atomic Cl adsorbed on β-Si3N4(0001) with 6.0 Cl and 6.0 NH per nm², θ = 0.67 nm⁻²
functional: r2SCAN+rVV10
deformation energy of the substrate: 0.21 eV
interaction energy between the deformed adsorbate and the deformed surface: -0.58 eV
non-local van der Waals contribution to the adsorption energy: -0.15 eV
adsorption-induced change in zero-point energy: 0.02 eV
highest normal-mode wavenumber of the adsorbate in the harmonic approximation: 160 cm⁻¹

Ag (space group Fm-3m), averaged over orientations, single crystal with fully diffuse surfaces
functional: r2SCAN with spin–orbit coupling + a Boltzmann size-effect model
thin-film resistivity at 295 K and 5 nm thickness: 8.56 μΩ cm
thin-film resistivity at 295 K and 10 nm thickness: 5.48 μΩ cm
thin-film resistivity at 295 K and 20 nm thickness: 3.74 μΩ cm
thin-film resistivity at 295 K and 50 nm thickness: 2.56 μΩ cm

monoclinic hafnium dioxide (space group P21/c), Li in an interstitial position
functional: r2SCAN meta-GGA
remark: this charge state isn't settled
dNN(Li–O) at q = 0: 1.84 Å

AlMe2Cl adsorbed on fluorinated bixbyite In2O3(111), with 10.1 F per nm², 0.56 intact molecules per nm²
functional: rev-vdW-DF2//r2SCAN+rVV10
remark: not checked against measurements; one of several forms of this termination; a bond of the surface opens
adsorption energy with respect to 1/2 (AlMe2Cl)2(g): -1.51 eV

single Rh adatom at an Sn-substituted B-type step of Rh(111), with every second edge atom replaced by Sn
functional: r2SCAN+rVV10
remark: this method missed its lab check on barriers; the adatom is metastable, as it's lower once it enters or rearranges the surface; the slab's magnetism may be an artefact; the added element's arrangement is assumed
activation energy for adatom hopping on the upper terrace: 0.186 eV
energy barrier for hops parallel to the step, at its lower edge: 0.651 eV
E_hop for descent over the step (from the upper edge): 0.785 eV
Ehrlich–Schwoebel barrier for hopping (step-descent saddle energy minus terrace saddle energy): 0.793 eV
step-descent barrier by exchange, from the upper step edge: 0.150 eV
ES barrier for descent by exchange, E_saddle(step) − E_saddle(terrace): 0.159 eV

gas-phase reaction HCl + Si(NH2)3 → H + SiCl(NH2)3, second reactant: a molecular model of a K centre, which is a threefold Si with an unpaired electron; surface modeled: silicon nitride
functional: ωB97M-V//ωB97X-D3(BJ)
remark: not checked against measurements
ΔH_rxn at 298 K: -78.2 kJ mol⁻¹
ΔG of reaction at 100 °C and 1 bar: -59.6 kJ mol⁻¹
ΔG of reaction at 200 °C and 1 bar: -55.1 kJ mol⁻¹
ΔG of reaction at 300 °C and 1 bar: -50.8 kJ mol⁻¹
ΔG of reaction at 400 °C and 1 bar: -46.8 kJ mol⁻¹

non-crystalline InGaZnO4, Zn atom (bonded to 5 O; 3.92 Å from the defect) at interstitial H (charge -1; as H on metal; nearest metals Zn at 1.8 Å, Ga at 1.8 Å, In at 2.1 Å, In at 2.7 Å and Zn at 3.1 Å)
functional: HSE06 on r2SCAN geometries
remark: such values missed their lab check; a learned potential made the glass; usually not the lowest form at this charge
C_Q (e²qQ/h) of ⁶⁷Zn: 29.0 MHz

adsorbed OH on CH3-terminated amorphous SiO2, with 4.1 CH3 per nm² bonded to surface Si, coverage 0.69 per nm², reacted: its O on 1 Si, CH3 came loose from the slab, and in the surface 1 Si-C bond opened
functional: ωB97M-V//r2SCAN+rVV10
remark: not checked against measurements; one small patch, and a learned potential made the glass; other products may be lower
reaction energy for chemisorption from the gas, with reaction at the surface (negative = exothermic): -2.37 eV

one Ni atom on free-standing graphene with a four-atom hole (one C and its three neighbours) whose 6 rim atoms each carry one H
functional: r2SCAN+rVV10
remark: not checked against measurements; leaving the opening costs more
through-sheet diffusion barrier from where the atom lands: 0.57 eV

Al1 Pt1 (space group P213), Cl on the Al site
functional: r2SCAN meta-GGA
remark: not checked against measurements
formation energy above that of the most favorable Cl site, at the Pt-rich extreme where the formation energy of a native defect falls to zero: 0.00 eV
formation energy above that of the most favorable Cl site, at the Al-rich extreme where the formation energy of a native defect falls to zero: 2.99 eV
formation energy relative to the most stable Cl site, at the midpoint of the chemical potential range: 1.02 eV

rutile (titania), H-vacancy pair (H_{i}–V_{Ti}), in the q = -3 charge state
functional: r2SCAN meta-GGA
QTAIM charge of a single O atom 1.5 Å away from the defect centre: -1.27 e
avg. Bader charge (3 O sites, 2.1 Å from defect center): -1.03 e
QTAIM charge of a single O atom 2.3 Å away from the defect centre: -1.03 e
QTAIM charge of a single Ti atom 2.6 Å away from the defect centre: 2.32 e
QTAIM charge of a single O atom 2.7 Å away from the defect centre: -1.03 e
avg. Bader charge (2 O sites, 3.1 Å from defect center): -1.18 e

H-covered Si(001) with 2×1 reconstruction, in which the first atom is dimerized with one As atom, reaction H* + H* → H2(g) (recombinative desorption) at neighbouring atoms of two dimers in one row (Si-H and Si-H), no H on As, 2.36 nm² surface cell
functional: r2SCAN+rVV10
remark: this method missed its lab check on barriers
activation energy: 2.35 eV
barrier for the back reaction of the adsorbed products: 0.06 eV
ΔE‡_overall, largest rise from any state to a subsequent one, desorption step included: 2.35 eV